Calculated properties

We ran r²SCAN on Au2GaLaSn in P4/nmm and found that its volume per atom is 22.5 A^3/atom. We ran r²SCAN on IrLaYZn in F-43m and found that its volume per atom is 22.7 A^3/atom. We ran r²SCAN on Ga2PdPt9 in P4/mmm and found that its volume per atom is 15.0 A^3/atom. When Ba2HfTiS6 in Fm-3m is calculated with r²SCAN, the volume per atom is 23.6 A^3/atom. We ran r²SCAN on In5Ga6Sn in C2/m and found that its volume per atom is 22.3 A^3/atom. When CuIn5Y in P4/mmm is calculated with r²SCAN, the volume per atom is 23.1 A^3/atom. We ran r²SCAN on NbNiCuAl in F-43m and found that its volume per atom is 13.5 A^3/atom. We ran r²SCAN on CoSiZr in Pnma and found that its volume per atom is 14.8 A^3/atom.